{"formula": "Co(cyclo[CCHCHCHCH])(CO)2 adsorbed on Co/Si-terminated CoSi2(110)", "xc": "rev-vdW-DF2", "C-O bond length within the adsorbate [Å]": 1.18}
{"formula": "zinc-blende InAs", "sg": "F-43m", "case": "Hf on In's site", "xc": "r2SCAN+rVV10 with HSE06 band edges + a hydrogenic model with r2SCAN's band mass", "remark": "spin-orbit coupling matters here, and is left out; less sure for a partly filled d or f shell; this method missed its lab check", "transition level above valence band (+1/0) [eV]": 0.42, "transition level below conduction band (+1/0) [eV]": 0.00}
{"formula": "amorphous InGaZnO4 with a low mass density of 5.53 g cm⁻³", "case": "In atom (bonded to 6 O at 2.14 to 2.32 Å), melt-quench model no. 7, without defects", "xc": "DFT (r2SCAN)", "remark": "such values missed their lab check, which had only other elements; a learned potential made the glass; the sign means little, as η is near 1", "quadrupole coupling C_Q of ¹¹⁵In [MHz]": 149, "field-gradient asymmetry η": 0.93}
{"formula": "O adatom on Ir(111) precovered with 2.9 PF3 per nm²", "case": "A = 1.03 nm²", "xc": "rev-vdW-DF2", "shortest bond from adsorbate O to surface Ir [Å]": 2.03}
{"formula": "gaseous SeMe(NHMe)", "case": "name: methyl(methylamido)selenium", "xc": "PBE0-D3(BJ)//ωB97X-D3(BJ)", "remark": "not checked against measurements; the ion is at best metastable", "adiabatic electron affinity (the anion is in loosely held pieces) [eV]": -0.03, "anion vertical detachment energy (the anion is in loosely held pieces) [eV]": 2.12}
{"formula": "Si(100)-(2×1) passivated with one H per dimer atom (two per dimer)", "case": "etch step (*Si)2(*SiH)SiH + HF(g) → (*Si)(*SiH)SiHF + *SiH (HF breaking the Si-Si back bond), cell area 1.18 nm²", "xc": "rev-vdW-DF2//r2SCAN+rVV10", "remark": "r2SCAN+rVV10 missed its lab check on barriers", "activation barrier (from the adsorbed state) [eV]": 1.53, "transition-state energy (relative to the separated reactants) [eV]": 1.34, "reverse barrier [eV]": 1.77, "overall barrier (largest rise from any state to a later one) [eV]": 1.53}
{"formula": "the reaction Ni(CH3CH(CH3)NCHCHNC(CH3)CH3)(iPr-dad)* → Ni(iPr-dad)* + CH3CH(CH3)NCHCHNC(CH3)CH3* on Al/Ni-terminated NiAl(110)", "case": "iPr-dad: 1,4-diisopropyl-1,4-diazabutadiene", "xc": "harmonic transition-state theory on r2SCAN+rVV10//rev-vdW-DF2", "remark": "the same calculation in rev-vdW-DF2 missed its lab check on barriers; the barrier may be far too high, as the path may not begin at the reactant's lowest pose", "log10 of the forward rate constant in s⁻¹ (200 °C)": 1.9, "log10 of the forward rate constant in s⁻¹ (300 °C)": 3.8, "log10 of the forward rate constant in s⁻¹ (400 °C)": 5.1, "log10 of the backward rate constant in s⁻¹ (300 °C, per site at unit coverages)": -0.3}
{"formula": "P substituting for Al at the Σ5 (210)[001] symmetric tilt grain boundary in L12 Al3Sc", "case": "solute concentration per unit boundary area: 2.68 nm⁻²", "xc": "PBEsol + Landauer transport", "remark": "the same calculation in r2SCAN missed its lab check on pure metals' clean boundaries; may not be converged", "specific resistance added to the clean boundary's [fΩ m²]": 0.47, "specific resistance [fΩ m²]": 1.95, "mean electron reflection probability [%]": 53.0, "Landauer conductance per area [×10¹⁵ S/m²]": 0.2717}
{"formula": "perovskite-phase CaTiO3 with Hf occupying 6 of the Ti sites in 8 formula units", "case": "single stress-free SQS, space group P1, pseudocubic axes a ≤ b ≤ c, single-domain response at 0 K and constant strain", "xc": "DFT (PBEsol)", "remark": "not checked against measurements; the cell is polar, so this may be a frozen ferroelectric's response; r2SCAN+rVV10 overestimates undoped CaTiO3's permittivity", "permittivity between fields of ±1 MV/cm (along a)": 56.3, "polarization induced by 1 MV/cm (along a, in the stiffer sense) [μC/cm²]": 4.89, "energy density stored at 1 MV/cm (along a, in the stiffer sense) [J/cm³]": 2.42, "polarization induced by 1 MV/cm (along a, in the softer sense) [μC/cm²]": 4.90, "energy density stored at 1 MV/cm (along a, in the softer sense) [J/cm³]": 2.43}
{"formula": "polar orthorhombic (Pca21) Hf0.5Zr0.5O2 with C on 3.12% of the cation sites", "case": "stress-free, one quasi-random Zr16Hf15CO64 cell, single domain, axis 1 the long one and 3 along the polarization as counted from fluorite", "xc": "hybrid DFT (HSE06)", "remark": "not checked against measurements", "piezoelectric constant e33 [C/m²]": -1.02, "piezoelectric constant e31 [C/m²]": -1.76, "piezoelectric constant e32 [C/m²]": -1.40, "piezoelectric constant e15 [C/m²]": -0.31, "piezoelectric constant e24 [C/m²]": 0.46}
{"formula": "gas-phase dissociative ionization e⁻ + 1,4-C6H4(NH2)2 → C6H7N2 (SMILES [NH]c1ccc(N)cc1) + H⁺ + 2 e⁻", "case": "parent molecule: 1,4-diaminobenzene", "xc": "r2SCAN-D4//ωB97X-D3(BJ)", "thermochemical threshold energy at 0 K [eV]": 17.05}
{"formula": "GaN", "sg": "P63mc, No. 186", "case": "ordered alloy with Al on 1 of 6 Ga sites, wurtzite phase, neutral Ga5AlN6 cell with P31m symmetry", "xc": "DFT (r2SCAN)", "mean lattice constant a (of the host's cell) [Å]": 3.172, "mean lattice constant c (of the host's cell) [Å]": 5.160, "volume change per Al atom (from the pure host) [Å³]": -2.1}
{"formula": "reaction of NH3 with SiF3–OSi(OH)3 (model compound for SiO2) that cleaves the Si–O linkage in aqueous solution", "case": "associative pathway, 3 additional explicit waters, etchant concentration 1 mol/L", "xc": "ωB97M-V/SMD//B3LYP-D4", "remark": "this method missed its lab check; in ωB97M-V/SMD it lies below a neighboring minimum, so is no barrier from that side", "Gibbs energy of the third transition state relative to the separated reactants (2 H transfers, 25 °C) [kJ/mol]": 8.9, "Gibbs energy of the fourth transition state relative to the separated reactants (H transfer, 25 °C) [kJ/mol]": 6.3}
{"formula": "pristine Mo(110)", "case": "N atom (bonded to 2 C and Si, and to Mo of the surface) of intact adsorbed SiH3(NiPr2), θ = 0.89 nm⁻²", "xc": "r2SCAN+rVV10", "remark": "at best metastable, as a reacted form is lower", "bond length N-C [Å]": 1.51, "bond length N-Si [Å]": 1.85, "bond length N-Mo (to the surface) [Å]": 2.43, "height above the adsorbate-free surface's top heavy atom [Å]": 2.5}
{"formula": "beta-Ga2O3", "sg": "C2/m", "case": "N on O's site, threefold (two tetrahedral Ga neighbors) O site, charge +1, N relaxed off the site, no free-carrier scattering, 1e20 defects/cm³, axes b < c < a", "xc": "r2SCAN + T-matrix and Boltzmann transport", "remark": "this method missed its lab check on dopants that give free carriers; the defect's scattering is probably a little low", "lattice thermal conductivity at 300 K (along a) [W/(m K)]": 13.2, "lattice thermal conductivity at 300 K (along b) [W/(m K)]": 20.4, "lattice thermal conductivity at 300 K (perpendicular to a and b) [W/(m K)]": 16.7}
{"formula": "the gas-phase dissociative ionization e⁻ + Zr(NEt2)2 → Zr(NEt2) + NEt2⁺ (rearranged) + 2 e⁻", "xc": "B2GP-PLYP-D3(BJ)//ωB97X-D3(BJ)", "remark": "not checked against measurements; a ground state's spin is unsure", "thermochemical threshold energy at 0 K [eV]": 8.98}